{"formula": "amorphous In-Ga oxide (In:Ga = 1:5)", "case": "Ga atom (bonded to 5 O; 2.81 Å from the defect) at an O vacancy (charge +2; the missing O was bonded to 1 In and 2 Ga; nearest metals Ga at 2.2 Å, Ga at 2.4 Å, Ga at 2.8 Å, Ga at 2.8 Å and In at 2.9 Å)", "xc": "LAK on r²SCAN geometries", "remark": "such values missed their lab check; a learned potential made the glass", "⁷¹Ga QCC (C_Q) [MHz]": 9.6}
{"formula": "amorphous Ga-Zn oxide (Ga:Zn = 5:1)", "case": "Ga atom (bonded to 4 O; 3.12 Å from the defect) (the lower in coupling of 2 such) at an O vacancy holding one H (charge -1; as H on metal; the missing O was bonded to 2 Ga and 1 Zn; nearest metals Ga at 1.6 Å, Ga at 1.6 Å, Zn at 2.3 Å, Ga at 2.9 Å and Ga at 3.1 Å)", "xc": "HSE06 on r²SCAN geometries", "remark": "such values missed their lab check; a learned potential made the glass; metals trap two of the electrons", "⁷¹Ga QCC (C_Q) [MHz]": -10.9}
{"formula": "amorphous Ga-Zn mixed oxide with a molar Ga-to-Zn ratio of 2:1", "case": "Ga atom (bonded to 4 O; 2.08 Å from the defect) at an O vacancy (charge +2; the missing O was bonded to 3 Ga; nearest metals Ga at 2.1 Å, Ga at 2.1 Å, Ga at 2.6 Å, Ga at 2.8 Å and Zn at 2.9 Å)", "xc": "LAK on r²SCAN geometries", "remark": "such values missed their lab check; a learned potential made the glass", "⁷¹Ga QCC (C_Q) [MHz]": 26.7}
{"formula": "amorphous Ga2O3 (a-Ga2O3)", "case": "Ga atom (bonded to 4 O; 2.03 Å from the defect) at an O vacancy (charge +2; the missing O was bonded to 3 Ga; nearest metals Ga at 1.6 Å, Ga at 2.0 Å, Ga at 2.1 Å, Ga at 3.6 Å and Ga at 3.6 Å)", "xc": "r2SCAN", "remark": "such values missed their lab check; a learned potential made the glass; includes a lasting rearrangement of the glass", "⁷¹Ga QCC (C_Q) [MHz]": -17.1, "quadrupolar asymmetry": 0.75}